First-principles data

crystal  symmetry  case  method  theoretical band gap [eV]
(110) tetragonal Al2 Co1 Cu2 surface  I4mm  4.2-Å-thick slab  HSE06  0.00